{"compound": "orthorhombic Sb2Se3", "space_group": "Pnma", "system": "I substituting for Se (3-fold site), 1 in 24", "method": "PBE+D3(BJ)", "substitution energy [eV]": 0.21}
{"compound": "aurostibite (gold diantimonide)", "system": "As_Sb, site fraction 1/16", "method": "PET-OMat-S (machine-learned potential)", "substitution energy [eV]": 0.24}
{"compound": "tetragonal Zn5S4Se", "space_group": "I-4", "system": "Ga_Zn (next to 4 S), site fraction 1/15", "method": "PET-OMat-S (machine-learned potential)", "substitution energy [eV]": 1.07}
{"compound": "rhombohedral MgPtO2", "space_group": "R-3m", "system": "Li_Pt, site fraction 1/7", "method": "DFT (PBE)", "substitution energy [eV]": -0.61}
{"compound": "wurtzite aluminium phosphide", "space_group": "P63mc", "system": "Ge_Al, site fraction 1/18", "method": "RPBE+D3", "remark": "doubtful: it includes the strain energy of another functional's geometry", "substitution energy [eV]": 1.83}
{"compound": "hexagonal ThCoSn", "space_group": "P-62m", "system": "In_Sn, site fraction 1/9", "method": "DFT (PBEsol)", "substitution energy [eV]": 0.45}
{"compound": "monoclinic HfSn3S8", "space_group": "Cm", "system": "Bi_Sn (site 3 of 3), site fraction 1/6", "method": "MACE-MPA-0+D3(BJ) (machine-learned potential)", "substitution energy [eV]": 1.18}
{"compound": "TiTaSi4", "space_group": "F222", "system": "Sc substituting for Ti, 1 in 6", "method": "PET-OMAD-S (machine-learned potential)", "substitution energy [eV]": 0.68}